DFT results

- RhPt3Sb4 (P2/m): r²SCAN electric field gradient (EFG) Vzz at rhodium nuclei -1.44 ×10²¹ V/m²
- YSnF7 (P2_1/c), point defect Y(Sn), in the growth that favours it most: r2SCAN with HSE06 band edges (remark: further charges may be stable) ΔEf(q = 0) with the Fermi energy at the VBM 1.56 eV